First-principles data

Crystal & System & Theory & Remark & Result \\
\hline
the aqueous cleavage of the Si-Si bond of SiH2-Si on an edge of a ten-atom cage cut from silicon and capped with H, as on a (100) face (a cluster model of silicon) by HF2⁻ & 3 further explicit waters, etchant at 1 mol/L, associative path & PBE0-D3(BJ)/SMD//B3LYP-D4 & this method missed its lab check; rough, as its top isn't a saddle; B3LYP-D4 and ωB97M-V disagree, so the saddle may be misplaced & Gibbs energy barrier at 25 °C (largest rise from the reactants or any minimum reached first) 104.0 kJ/mol; log10 of the Eyring rate per bond in s⁻¹ (25 °C, 1 mol/L of etchant) -5.4 \\
the aqueous cleavage of the Si-H bond of SiH(SiH3)2-H (a cluster model of silicon) by OH⁻ & 3 further explicit waters, etchant at 1 mol/L, an alternative to the lowest path found, associative path & DLPNO-CCSD(T)/CBS//B3LYP-D4 plus ωB97M-V/SMD solvation & this method missed its lab check & Gibbs energy barrier at 25 °C (largest rise from the reactants or any minimum reached first) 79.4 kJ/mol \\
aqueous-phase reaction of HF2⁻ with GeH2F-GeH3 (Ge cluster model) that breaks the Ge-Ge bond & 3 further explicit waters, etchant at 1 mol/L, an alternative to the lowest path found, direct path with no adduct & PBE0-D3(BJ)/SMD//B3LYP-D4 & this method missed its lab check; ωB97M-V's barriers for Ge and SiGe are far above those from measured etch rates & Gibbs energy barrier at 25 °C (largest rise from the reactants or any minimum reached first) 138.2 kJ/mol \\
aqueous reaction Si(NH2)2(OH)-N(SiH3)2 + HF2⁻ (Si–N scission, SiN_x cluster model) & 3 further explicit waters, etchant at 1 mol/L, associative path & PBE0-D3(BJ)/SMD//B3LYP-D4 & this method missed its lab check; probably overstates the barrier, as another protonated group would leave first; ωB97M-V's Si-N barriers are far below those from measured etch rates & Gibbs energy barrier at 25 °C (largest rise from the reactants or any minimum reached first) 60.0 kJ/mol; log10 of the Eyring rate per bond in s⁻¹ (25 °C, 1 mol/L of etchant) 2.3 \\